Calculated properties

Cl2 on the 2×1 reconstructed Si(100) surface terminated by one Cl per dimer atom, coverage 0.85 per nm², intact by r2SCAN+rVV10 (remark: at best metastable, as a reacted form is lower in r2SCAN+rVV10) => d_min(Cl_ads···Cl_surf), nonbonded 3.52 angstrom, largest Δr(Cl–Cl) upon adsorption 0.002 angstrom